First-principles data

r2SCAN+D3(BJ)-ATM gives a (1 0 0)-oriented surface of Mg₃WRh₄ intermetallic [I4/mmm] (10.9 Å film) a computed band gap of 0.00 eV.

vdW-DF-cx predicts that IrBaSO [P2₁/m] has a computed band gap of 0.00 eV.

HSE06 predicts that a (101̄0)-oriented surface of Sc₄AgZn₂Al intermetallic [R3̄m] (5.5 Å film) has a computed band gap of 0.00 eV.

HSE06 predicts that a (112̄0)-oriented surface of BaIrNiZn intermetallic [R3m] (4.3 Å film) has a computed band gap of 0.00 eV.

HSE06 gives the beryllium zinc telluride BeZnTe₂ [P3m1] a computed band gap of 2.52 eV.

LDA gives the (100) surface of ZrCuGa [Pnma] (6.5 Å film) a computed band gap of 0.00 eV.

LDA predicts that the (001) surface of SrIr4Ga2Ge4 [I-42m] (4.5 Å film) has a computed band gap of 0.00 eV.

N12-SX predicts that the (11-20) surface of YAlCO [P63mc] (3.4 Å film) has a computed band gap of 2.22 eV.

PBEsol gives the (100) surface of Li4CuNCl2 [Immm] (7.2 Å film) a computed band gap of 0.45 eV.

HSE06 predicts that a (101̄0)-oriented surface of Zr₂NiZn₃ intermetallic [P6₃/mmc] (8.8 Å film) has a computed band gap of 0.00 eV.

HISS predicts that a (100) film of Ti2Al3 (about 8 Å thick ({110} on the underlying cubic axes), with Si for the outermost Al) has a computed band gap of 0.00 eV.

HISS predicts that the (010) surface of Li3Tl2Br5 [C2/m] (4.2 Å film) has a computed band gap of 5.26 eV.

HSE06 predicts that a (1 1 0)-oriented surface of cesium mercury fluoride Cs₂HgF₆ [Fm3̄m] (6.4 Å film) (remark: doubtful) has a computed band gap of 0.66 eV.

HSE06 predicts that a (001) film of LaRhAl2 (about 11 Å thick (on the ordered crystal's own axes), with In for the outermost Al) has a computed band gap of 0.00 eV.

PBEsol gives Ni₃Pd₂PtMnFe [Pm] a computed band gap of 0.00 eV.

HSE12s gives a (1 1 0)-oriented surface of Sc₂HfGa intermetallic [P4/mmm] (9.0 Å film) a computed band gap of 0.00 eV.

r2SCAN predicts that a (101̄1)-oriented surface of indium telluride In₂Te₃ [R3̄c] (9.2 Å film) has a computed band gap of 0.70 eV. Measurements on bulk In2Te3 (F-43m) find a band gap of 1.2 eV.

HSE06 predicts that a (112̄0)-oriented surface of SrCaRhGa intermetallic [R3m] (4.3 Å film) has a computed band gap of 0.00 eV.

HSE06 predicts that the magnesium zirconium oxide MgZrO₃ [R3̄] has a computed band gap of 6.31 eV.

TASK predicts that a 2D form of rhodium gallium selenide RhGaSe₃ [P2₁/m] (3 layers) has a computed band gap of 1.14 eV.

HSE06 gives a (0 0 1)-oriented surface of magnesium boride MgB₄ [Pnma] (3.7 Å film) a computed band gap of 0.00 eV.

HSE06 predicts that a (112̄0)-oriented surface of sodium lanthanum selenide NaLaSe₂ [R3̄m] (13.0 Å film) has a computed band gap of 2.72 eV.

BEEF-vdW gives a (100) film of LaPdGaAl2 (about 9 Å thick ({100} on the underlying tetragonal axes), with Si for the outermost Al) a computed band gap of 0.00 eV.

PBEsol predicts that a (0 1 0)-oriented surface of lead sulfide PbS [P2₁/m] (8.0 Å film) has a computed band gap of 1.21 eV. Measurements on bulk PbS (cubic, Fm-3m) find a band gap of 0.41 eV (298 K).